{"formula": "thermal ALD of Pt on Pt(111) using Pt(acac)2 and H2", "case": "doses: 10 Pa for 2 s then 100 Pa for 10 s, with 5 s purges, acac: acetylacetonate", "xc": "a mean-field microkinetic model on optB88-vdW//rev-vdW-DF2 (worse than guessing on published processes)", "remark": "this model missed its lab check; the model has no sink for the precursor's carbon, so any that stays limits growth; self-limited growth, with solid C favoured", "net per-cycle Pt growth at 100 °C [atoms/nm²]": 1.8, "net per-cycle Pt growth at 200 °C [atoms/nm²]": 1.6}